compound & method & remark & calculated insulator bandgap Eg [eV] \\
\hline
amorphous Al₀.₈B₀.₂O₁.₀₉N₀.₂₇–GaN interface & dielectric-dependent PBE0 & a learned potential made the glass & 6.434 \\
amorphous SrO–SiGe interface & dielectric-dependent PBE0 & a learned potential made the glass; this method failed its lab check & 4.125 \\